We ran HSE06 ΔSCF on r2SCAN+rVV10 geometries on a surface Zr atom (bonded to 6 O, and to S of the adsorbate; 1.6 Å below the adsorbate-free surface's top heavy atom) beside intact adsorbed MeSH on ZrO2(-111) (monoclinic, hydroxylated, bridging OH at 4.5 nm⁻²) (coverage 0.75 × 10¹⁴ cm⁻²) (remark: its lab check passed, but had no case like this; its calibration, in a metal, may not carry over; at best metastable, as a reacted form is lower; less sure for a transition metal in a compound) and found that its core-level Zr 3d5/2 binding energy (from the vacuum level of the adsorbate-free surface, calibrated to one measured line) is 185.83 eV.